Task: estimate the r2SCAN+rVV10 result for Ge2InSbTe5 (#164) (P-3m1 ordered phase, 33% dissimilar pairs) (remark: doubtful: it includes the strain energy of another functional's geometry).
Answer: energy per atom referenced to the P3m1 atomic arrangement 0.852 meV per atom

Task: estimate the DFT-PBEsol result for CdZnO2 (Pmn21) (Pm order with 50% unlike pairs).
Answer: energy per atom referenced to the P3m1 atomic arrangement -29.73 meV per atom

Task: estimate the DFT-PBE result for Hf3TiAl2C2 (#164) (P-3m1 ordered phase, 17% dissimilar pairs) (remark: doubtful: it includes the strain energy of another functional's geometry).
Answer: energy per atom referenced to the P3m1 atomic arrangement 0.077 meV per atom

Q: What does DFT (LDA) give for Zn2SeTe (#31) (Pm ordered phase, 50% dissimilar pairs)?
A: The energy per atom referenced to the P3m1 atomic arrangement is -8.092 meV per atom.

Q: What does GFN1-xTB (tight binding) give for WSSe (P-3m1)?
A: The energy per atom referenced to the P3m1 atomic arrangement is -6.844 meV per atom.

Task: estimate the PET-MAD-S 1.6 (machine-learned potential) result for TaNbC2 (#166).
Answer: energy per atom referenced to the P3m1 atomic arrangement -3.482 meV per atom

Q: What does vdW-DF-cx give for MoSSe (#187) (remark: doubtful: it includes the strain energy of another functional's geometry)?
A: The energy per atom referenced to the P3m1 atomic arrangement is 2.136 meV per atom.

Q: What does PET-OMAD-S (machine-learned potential) give for ZrNbN2 (#166)?
A: The energy per atom referenced to the P3m1 atomic arrangement is -7.746 meV per atom.

Task: estimate the PET-OMat-S+D3(BJ) (machine-learned potential) result for W2SSe3 (P-6m2) (P-6m2 order with 15% unlike pairs).
Answer: energy per atom referenced to the P3m1 atomic arrangement 3.056 meV per atom

Task: estimate the hybrid DFT (HSE06) result for W2S3Se (#164) (remark: doubtful: it includes the strain energy of another functional's geometry).
Answer: energy per atom referenced to the P3m1 atomic arrangement 0.625 meV per atom

Task: estimate the PET-OMAD-S (machine-learned potential) result for HfZrTiN3 (#164) (P-3m1 ordered phase, 0% dissimilar pairs).
Answer: energy per atom referenced to the P3m1 atomic arrangement 5.424 meV per atom

Q: What does r2SCAN+rVV10 give for HfTiVN3 (#164) (P-3m1 ordered phase, 33% dissimilar pairs) (remark: doubtful: it includes the strain energy of another functional's geometry)?
A: The energy per atom referenced to the P3m1 atomic arrangement is 1.573 meV per atom.

Q: What does rev-vdW-DF2 give for Mo2SSe3 (P-3m1) (P-3m1 order with 5% unlike pairs) (remark: doubtful: it includes the strain energy of another functional's geometry)?
A: The energy per atom referenced to the P3m1 atomic arrangement is 1.484 meV per atom.

Q: What does DFT (r2SCAN) give for Sn2SSe3 (P-3m1) (P-3m1 order with 12% unlike pairs) (remark: doubtful: it includes the strain energy of another functional's geometry)?
A: The energy per atom referenced to the P3m1 atomic arrangement is -0.100 meV per atom.

Task: estimate the TPSS result for Sn3S2Se4 (#164) (P-3m1 ordered phase, 33% dissimilar pairs) (remark: doubtful: it includes the strain energy of another functional's geometry).
Answer: energy per atom referenced to the P3m1 atomic arrangement 0.342 meV per atom